Ba2Zn3Ga5 (P-4m2, no. 115) by r2SCAN -> mean Bader basin volume (Ba) 26.1 Å³, mean Bader basin volume (Zn) 20.0 Å³, mean Bader basin volume (Ga) 21.7 Å³
YMg6Ag2 (P4/mmm, no. 123) by r2SCAN -> colour CIELAB (L*) 92, colour CIELAB (a*) -1, colour CIELAB (b*) -2, colour CIELAB (C*) 3
MnSb4 (C2/m) by r2SCAN+rVV10 -> mean Bader charge (Mn) 0.64 e, mean Bader charge (Sb) -0.16 e
Ag2TeSe2S (Cmc21, no. 36) by r2SCAN+rVV10 -> electrons per atom (filled shells, Ag 4d) 9.8, band centre from the valence band top (filled shells, Ag 4d) -3.36 eV, electrons per atom (filled shells, Te 5s) 1.8, band centre from the valence band top (filled shells, Te 5s) -12.10 eV, electrons per atom (filled shells, Te 5p) 3.3, electrons per atom (filled shells, Se 4p) 4.6